Calculated properties

Gd5Lu3O12 (gadolinium lutetium oxide) in I212121, #24 by r2SCAN => electron effective mass along the a axis 0.57 mₑ, electron effective mass along b 0.58 mₑ, electron effective mass along [001] 0.58 mₑ